Simulation summary

Within r²SCAN, GaZnTiTa (I4̄m2, No. 119) is found to have a formation energy of -0.3 eV per atom.

In₅AsP₂SO₂ (Pmm2, No. 25) was studied in MACE-MPA-0+D3(BJ) (machine-learned potential), where its formation energy equals -0.5 eV per atom.

NbMo2VSi4 (Pmm2) was studied in optPBE-vdW (remark: doubtful: it includes the strain energy of another functional's geometry), where its formation energy equals -0.2 eV per atom.

Within r²SCAN, In₂ScLa₅N₂ (I4/mmm, No. 139) is found to have a formation energy of -1.0 eV per atom.

Within r2SCAN-L, AlInGe₂ (P4/mmm, No. 123) is found to have a formation energy of 0.3 eV per atom.

Within GGA-PBEsol, HgPb₄S₂Se₃ (R3m, No. 160) is found to have a formation energy of -0.3 eV per atom.

Within HSE, Cd₃SSe₂ (P31m, No. 157) is found to have a formation energy of -0.8 eV per atom.

Sn2GeSe3 (P3m1) was studied in MACE-MPA-0 (machine-learned potential) (remark: doubtful), where its formation energy equals -0.4 eV per atom.